Crystal, Space group, Case, Theory, Remark, Result
tetragonal cadmium zinc selenide CdZnSe2, "P-4m2, tetragonal", nitrogen dopant on a selenium site (N_Se), r²SCAN+rVV10 with HSE06 band edges, further charges may be stable, unpaired-electron count n_unp at a net charge of 0 1; unpaired-electron count n_unp at a net charge of -1 0.00
tetragonal MgGa2GeN4, "I-42m, tetragonal", aluminum dopant on a germanium site (Al_Ge), r²SCAN with HSE06 band edges, further charges may be stable, unpaired-electron count n_unp at a net charge of 0 1; unpaired-electron count n_unp at a net charge of -1 0.00
tetragonal Cd2SeS, "P-4m2, tetragonal", sulfur-on-cadmium antisite (S_Cd), r²SCAN+rVV10 with HSE06 band edges, -, unpaired-electron count n_unp at a net charge of +2 0.00; unpaired-electron count n_unp at a net charge of +1 1; unpaired-electron count n_unp at a net charge of 0 0.00; unpaired-electron count n_unp at a net charge of -1 1; unpaired-electron count n_unp at a net charge of -2 0.00
rhombohedral potassium beryllium phosphide K4BeP2, "R-3m, rhombohedral", lithium dopant on a beryllium site (Li_Be), r²SCAN+rVV10 with HSE06 band edges, further charges may be stable, unpaired-electron count n_unp at a net charge of 0 1; unpaired-electron count n_unp at a net charge of -1 0.00
Ca3AsCl3, Pm-3m, interstitial Cl, r²SCAN+rVV10 with HSE06 band edges, further charges may be stable, unpaired-electron count n_unp at a net charge of 0 1; unpaired-electron count n_unp at a net charge of -1 0.00
monoclinic Bi2Te2O5(TeO3)2, -, native bismuth interstitial (Bi_i), r²SCAN with HSE06 band edges, further charges may be stable, unpaired-electron count n_unp at a net charge of +5 0.00; unpaired-electron count n_unp at a net charge of +4 1; unpaired-electron count n_unp at a net charge of +3 0.00; unpaired-electron count n_unp at a net charge of +1 0.00; unpaired-electron count n_unp at a net charge of -1 0.00; unpaired-electron count n_unp at a net charge of -2 1
tetragonal silver bismuth chromium oxide AgBiCr2O8, "I-4, tetragonal", "oxygen-site vacancy (V_O), on the 8g position, fractional coordinates 0.12, 0.24, 0.42", r²SCAN with HSE06 band edges, "further charges may be stable; By its imaginary polar vibration the perfect crystal would distort at 0 K, and these numbers are for the undistorted form", unpaired-electron count n_unp at a net charge of +2 0.00; unpaired-electron count n_unp at a net charge of +1 1
monoclinic Na2BeSiO4, "P21/c, monoclinic", "sodium-site vacancy (V_Na), 4e site (0.26, 0.68, 0.14)", r²SCAN with HSE06 band edges, further charges may be stable, unpaired-electron count n_unp at a net charge of 0 1; unpaired-electron count n_unp at a net charge of -1 0.00
C6H5Cl2NaO4S, P21/c, "H vacancy, site 4e at 0.26 0.67 0.75", r²SCAN+rVV10 with HSE06 band edges, -, unpaired-electron count n_unp at a net charge of 0 1; unpaired-electron count n_unp at a net charge of -1 0.00
rhombohedral calcium lanthanum niobium oxide Ca2LaNbO6, "R3, rhombohedral", "oxygen-site vacancy (V_O), 9b (0.07, 0.67, 0.28)", r²SCAN with HSE06 band edges, further charges may be stable, unpaired-electron count n_unp at a net charge of +2 0.00; unpaired-electron count n_unp at a net charge of +1 1; unpaired-electron count n_unp at a net charge of 0 0.00
orthorhombic Ca3AsN, "Pnma, orthorhombic", carbon dopant on an arsenic site (C_As), r²SCAN with HSE06 band edges, -, unpaired-electron count n_unp at a net charge of +1 2; unpaired-electron count n_unp at a net charge of 0 1; unpaired-electron count n_unp at a net charge of -1 0.00
breyite (CaSiO3), P-1, "La on Ca's site, site 2i at 0.41 0.77 0.35", r²SCAN with HSE06 band edges, further charges may be stable, unpaired-electron count n_unp at a net charge of +1 0.00; unpaired-electron count n_unp at a net charge of 0 1